With PBEsol on HSE06 geometries, we obtain for Tc incorporated on the Ti sublattice in rutile (titanium(IV) oxide) (charge +2, spin 1/2, about C2 symmetry, nucleus: Tc with 6 O at 1.74 to 2.12 Å, part of the defect and with the most spin) (remark: transition-metal guests' couplings missed their lab check; the orbital term is left out, and may be large) an isotropic ⁹⁹Tc hyperfine coupling a of -210 MHz and an axial ⁹⁹Tc hyperfine coupling b (A∥ = a + 2b) of -128 MHz.

Calculations on Tc on Si's site in beta-Si3N4 (P63/m) (charge 0, spin 1/2, about Cs symmetry, nucleus: Tc with 4 N at 1.87 to 2.02 Å, part of the defect and with the most spin) with DD-PBE0 on HSE06 geometries (remark: transition-metal guests' couplings missed their lab check; the orbital term is left out, and may be large) yield an isotropic ⁹⁹Tc hyperfine coupling a of -325 MHz and an axial ⁹⁹Tc hyperfine coupling b (A∥ = a + 2b) of -127 MHz.

With DD-PBE0 on HSE06 geometries, we obtain for Tc incorporated on the Si sublattice in 4H-carborundum (4H polytype, charge 0, spin 1/2, on the quasi-cubic site of Si, about C1 symmetry, nucleus: Tc with 4 C at 1.97 to 2.04 Å, part of the defect and with the most spin) (remark: transition-metal guests' couplings missed their lab check; the orbital term is left out, and may be large) an isotropic ⁹⁹Tc hyperfine coupling a of -223 MHz and an axial ⁹⁹Tc hyperfine coupling b (A∥ = a + 2b) of 105 MHz.